Computed values

NbVInC (P63mc) was studied in PBEsol, where its net magnetic moment equals 0.00 μB/atom.
PbGa2O4 (Ama2) was studied in r2SCAN, where its net magnetic moment equals 0.00 μB/atom.
Sr2AgAl3 (Cm) was studied in r2SCAN, where its net magnetic moment equals 0.00 μB/atom.
Sr3Cu2Ge3 (Cmcm) was studied in r2SCAN, where its net magnetic moment equals 0.00 μB/atom.
MgCdSi2P4 (I-4) was studied in r²SCAN+rVV10, where its net magnetic moment equals 0.00 μB/atom.
CuHg2BS4 (I-4) was studied in HSE06, where its net magnetic moment equals 0.00 μB/atom.
Within r²SCAN0, monoclinic Ga2O3 is found to have a net magnetic moment of 0.00 μB/atom.
monoclinic Nb12O29 was studied in r2SCAN (remark: the magnetic order is undecided), where its net magnetic moment equals 0.03 μB/atom.
Within HSE06, CuMg14AlO16 (Pmmm) is found to have a net magnetic moment of 0.00 μB/atom.
Within optB86b-vdW, PtTe (R-3m) is found to have a net magnetic moment of 0.00 μB/atom.
Within HSE06, MnSc2O4 (Fd-3m) is found to have a net magnetic moment of 0.00 μB/atom.
Within r²SCAN+rVV10, KLiS (P4/nmm) is found to have a net magnetic moment of 0.00 μB/atom.
Ge3Te4 (R-3m) was studied in r²SCAN+D4, where its net magnetic moment equals 0.00 μB/atom.
Sc3IrAl3Ge2 (P-62m) was studied in r2SCAN, where its net magnetic moment equals 0.00 μB/atom.
Within HSE06+D3, AlSiTe3 (P-31m) is found to have a net magnetic moment of 0.00 μB/atom.
Within r2SCAN, LiCuIn2Se4 (I-4) is found to have a net magnetic moment of 0.00 μB/atom.